Computed values

SrNbO3 [P4/mbm], +1.6% uniaxial strain along [001], other dimensions held / DFT-LDA / computed band gap E_g: 0.00 eV
Ti4C3N [Pm-3m, #221] / DFT (PBEsol) / density of states within about 0.2 eV of the Fermi energy: 0.219 states/eV per atom
ScNbO4 [P-4m2], at 5 GPa / DFT (PBE) / cell parameter a: 3.493 Å / unit-cell edge length c: 5.183 Å / mass per unit volume: 5.302 g/cc / average nearest-neighbor distance ⟨d_NN⟩: 2.010 Å / min. Sc–1NN distance: 2.047 Å / maximum distance from Sc to its first-shell neighbors: 2.047 Å
Ni3Sn2Sb2 [C2/m, #12], +1% uniaxial strain along [001], other dimensions held / DFT (PBE) / average nearest-neighbor distance ⟨d_NN⟩: 2.602 Å / min. Sb–1NN distance: 2.548 Å / maximum distance from Sb to its first-shell neighbors: 2.775 Å